Computed values

Task: estimate the HSE result for the (H_{i}–Mg_{C}) defect complex in cubic diamond (C) (charge +1, spin 1, about C3v symmetry, nucleus: C with 4 C at 1.50 to 1.60 Å and 1 Mg at 1.99 Å, 1.53 Å from the atom with the most spin, mean of 3 alike).
Answer: ¹³C hyperfine A-tensor eigenvalue closest to zero -4.24 MHz, middle principal component of the carbon-13 HFC tensor (ordered by magnitude) -7.40 MHz, largest-magnitude principal value of the ¹³C hyperfine tensor -7.59 MHz and core-polarization correction to the ¹³C Fermi-contact hyperfine coupling 0.01 MHz

Task: estimate the HSE result for Al on Si's site next to vanadium (V, which isn't a vacancy) on Si's site in 4H-SiC (P63mc) (4H polytype, charge -1, spin 1/2, on the hexagonal site of Si and the quasi-cubic site of Si, about Cs symmetry, nucleus: C with 3 Si at 1.86 to 1.88 Å and 1 V at 1.98 Å, 1.98 Å from the atom with the most spin).
Answer: ¹³C hyperfine A-tensor eigenvalue closest to zero -17.0 MHz, middle principal component of the carbon-13 HFC tensor (ordered by magnitude) -18.6 MHz, largest-magnitude principal value of the ¹³C hyperfine tensor -20.4 MHz and core-polarization correction to the ¹³C Fermi-contact hyperfine coupling 3.33 MHz